## Ti4Ta3Nb4 (space group C2/m, no. 12)
DFT (r2SCAN) results
mean net atomic charge of Ti from Bader analysis: 0.83 e
mean net atomic charge of Ta from Bader analysis: -0.58 e
mean net atomic charge of Nb from Bader analysis: -0.39 e

## ReO2Cl3 (space group Pnnm, no. 58)
r2SCAN+rVV10 results
mean net atomic charge of Re from Bader analysis: 2.63 e
mean net atomic charge of O from Bader analysis: -0.67 e
mean net atomic charge of Cl from Bader analysis: -0.43 e

## Cs2Pb2Te3 (space group C2/c, no. 15)
r2SCAN+rVV10 results
mean net atomic charge of Cs from Bader analysis: 0.76 e
mean net atomic charge of Pb from Bader analysis: 0.66 e
mean net atomic charge of Te from Bader analysis: -0.94 e

## Cu3CoS4 (space group I-42m)
DFT (r2SCAN) results
mean net atomic charge of Cu from Bader analysis: 0.64 e
mean net atomic charge of Co from Bader analysis: 0.87 e
mean net atomic charge of S from Bader analysis: -0.70 e

## C16H13NO2S (space group Cc, no. 9)
r2SCAN+rVV10 results
mean net atomic charge of C from Bader analysis: 0.16 e
mean net atomic charge of H from Bader analysis: 0.07 e
mean net atomic charge of O from Bader analysis: -1.12 e
mean net atomic charge of N from Bader analysis: -1.29 e
mean net atomic charge of S from Bader analysis: 0.11 e

## Co7Ge4 (space group P-6m2, no. 187)
DFT (r2SCAN) results
mean net atomic charge of Co from Bader analysis: -0.03 e
mean net atomic charge of Ge from Bader analysis: 0.05 e

## Cs2TiGe3O9 (space group P63/m, no. 176)
DFT (r2SCAN) results
mean net atomic charge of Cs from Bader analysis: 0.89 e
mean net atomic charge of Ti from Bader analysis: 2.45 e
mean net atomic charge of Ge from Bader analysis: 2.48 e
mean net atomic charge of O from Bader analysis: -1.29 e

## CaGe3Cl8 (space group Cm, no. 8)
r2SCAN+rVV10 results
mean net atomic charge of Ca from Bader analysis: 1.60 e
mean net atomic charge of Ge from Bader analysis: 1.19 e
mean net atomic charge of Cl from Bader analysis: -0.65 e

## AgRh4Te8 (space group F-43m)
r2SCAN+rVV10 results
mean net atomic charge of Ag from Bader analysis: 0.03 e
mean net atomic charge of Rh from Bader analysis: -0.20 e
mean net atomic charge of Te from Bader analysis: 0.09 e

## MgV2Ni9 (space group P4/mmm)
DFT (r2SCAN) results
mean net atomic charge of Mg from Bader analysis: 1.59 e
mean net atomic charge of V from Bader analysis: 1.16 e
mean net atomic charge of Ni from Bader analysis: -0.43 e

## SrAg9Bi2 (space group R-3m, no. 166)
DFT (r2SCAN) results
mean net atomic charge of Sr from Bader analysis: 1.45 e
mean net atomic charge of Ag from Bader analysis: -0.17 e
mean net atomic charge of Bi from Bader analysis: 0.06 e

## Ca3PdSn5 (space group P-62m, no. 189)
DFT (r2SCAN) results
mean net atomic charge of Ca from Bader analysis: 1.38 e
mean net atomic charge of Pd from Bader analysis: -0.91 e
mean net atomic charge of Sn from Bader analysis: -0.64 e

## LaY3Sc (space group C2/c, no. 15)
DFT (r2SCAN) results
mean net atomic charge of La from Bader analysis: -0.18 e
mean net atomic charge of Y from Bader analysis: 0.37 e
mean net atomic charge of Sc from Bader analysis: -0.92 e

## Ag4Au5 (space group I4/mmm, no. 139)
DFT (r2SCAN) results
mean net atomic charge of Ag from Bader analysis: 0.15 e
mean net atomic charge of Au from Bader analysis: -0.12 e

## Zr2C (space group R-3m, no. 166)
DFT (r2SCAN) results
mean net atomic charge of Zr from Bader analysis: 1.16 e
mean net atomic charge of C from Bader analysis: -2.31 e

## Nd3TaO7 (space group Cmcm, no. 63)
DFT (r2SCAN) results
mean net atomic charge of Nd from Bader analysis: 2.22 e
mean net atomic charge of Ta from Bader analysis: 3.01 e
mean net atomic charge of O from Bader analysis: -1.38 e

## LaCeTi2O6 (space group Pmn21, no. 31)
r2SCAN+U results
mean net atomic charge of La from Bader analysis: 2.12 e
mean net atomic charge of Ce from Bader analysis: 2.10 e
mean net atomic charge of Ti from Bader analysis: 2.05 e
mean net atomic charge of O from Bader analysis: -1.38 e

## CuCrRuO6 (space group Cc, no. 9)
r2SCAN+U results
mean net atomic charge of Cu from Bader analysis: 1.33 e
mean net atomic charge of Cr from Bader analysis: 2.07 e
mean net atomic charge of Ru from Bader analysis: 2.19 e
mean net atomic charge of O from Bader analysis: -0.93 e

## BaMgPt2Ga2 (space group P-3m1, no. 164)
DFT (r2SCAN) results
mean net atomic charge of Ba from Bader analysis: 1.31 e
mean net atomic charge of Mg from Bader analysis: 1.62 e
mean net atomic charge of Pt from Bader analysis: -1.65 e
mean net atomic charge of Ga from Bader analysis: 0.18 e

## CeNi2B2C (space group I4/mmm, no. 139)
DFT (r2SCAN) results
mean net atomic charge of Ce from Bader analysis: 1.68 e
mean net atomic charge of Ni from Bader analysis: -0.12 e
mean net atomic charge of B from Bader analysis: 0.46 e
mean net atomic charge of C from Bader analysis: -2.35 e

## CaCuScTe2Se (space group Cmcm, no. 63)
DFT (r2SCAN) results
mean net atomic charge of Ca from Bader analysis: 1.50 e
mean net atomic charge of Cu from Bader analysis: 0.24 e
mean net atomic charge of Sc from Bader analysis: 1.72 e
mean net atomic charge of Te from Bader analysis: -1.13 e
mean net atomic charge of Se from Bader analysis: -1.21 e

## Sc3ZrCo8 (space group R3m, no. 160)
DFT (r2SCAN) results
mean net atomic charge of Sc from Bader analysis: 1.47 e
mean net atomic charge of Zr from Bader analysis: 1.40 e
mean net atomic charge of Co from Bader analysis: -0.73 e

## Na3SbTe3 (space group P213)
r2SCAN+rVV10 results
mean net atomic charge of Na from Bader analysis: 0.85 e
mean net atomic charge of Sb from Bader analysis: 0.50 e
mean net atomic charge of Te from Bader analysis: -1.01 e

## Cu7Ge3 (space group C2/m, no. 12)
DFT (r2SCAN) results
mean net atomic charge of Cu from Bader analysis: 0.05 e
mean net atomic charge of Ge from Bader analysis: -0.11 e